Calculated properties

trigonal ScCsSe$_2$O$_8$ (P$\bar{3}$m1, no. 164) | hybrid DFT (HSE06) | calculated energy gap 5.98 eV
ScIn3AlN5 (Imm2) | DFT-LDA | calculated energy gap 0.57 eV
monoclinic NiSbSe$_4$ (C2/m, no. 12) | hybrid DFT (HSE06) | calculated energy gap 0.00 eV
monoclinic Na$_5$AgAs$_2$S$_8$ (Pm, no. 6), ε_[010] = +0.75%, uniaxial | DFT (PBEsol) | calculated energy gap 1.55 eV